[DFT-r2SCAN] monoclinic Cu4 Ni1 Pt1 (space group Pm): calculated energy band gap = 0.00 eV
[PBE0-1/3] monoclinic Ba1 Pd2 S4 (space group P2₁/m), +1.6% (001) biaxial strain: calculated energy band gap = 3.10 eV
[WC] tetragonal Co5 Mn2 Pt1 (space group P4mm): calculated energy band gap = 0.00 eV
[DFT-HSE06] orthorhombic Pb1 S3 V1 (space group Cmc2₁), NSP calculation: calculated energy band gap = 0.00 eV
[GLLB-SC] scheelite CaWO₄, +3% biaxial strain in (100), no Poisson relaxation: calculated energy band gap = 6.44 eV
[HISS] C16H8Br8GaS4Se8 (space group C2/c), -1% uniaxial strain along [001]: calculated energy band gap = 0.00 eV
[DFT-HSE06] tetragonal Al1 La12 Sn3 (space group P4/mmm): calculated energy band gap = 0.00 eV
[TASK] tetragonal Mg2 S4 Sn1 (space group I4̄2m), +2.4% (100) biaxial strain: calculated energy band gap = 3.78 eV; vs observed: unstrained Mg2 S4 Sn1 (orthorhombic, Pnma): band gap 2.05 eV (approximate)